Calculations on KNaI$_{2}$O$_{6}$ (space group P2$_{1}$/c) with DFT (r2SCAN) yield a formation enthalpy of -0.95 eV per atom.
With DFT (r2SCAN), we obtain for Sr8Al12O21Te2 (space group Cm) a formation enthalpy of -3.01 eV per atom.
Calculations on InAu$_{3}$Sc$_{4}$ (space group Im$\bar{3}$m) with DFT (r2SCAN) yield a formation enthalpy of -0.76 eV per atom.
Calculations on Pa5AlSb3 (space group P63/mcm) with r²SCAN+rVV10 yield a formation enthalpy of -0.47 eV per atom.